Crystal & Space group & System & Theory & Result \\
\hline
SrRuRhP2 & I-4m2 & - & r2SCAN-L & average volume per atom 18.7 A^3/atom \\
Ru3As7P5 & P1 & +3% uniaxial strain along [010] & DFT-PBEsol & frequency of the lowest Γ-point optical mode (negative values denote imaginary frequencies) 115.7 cm-1 \\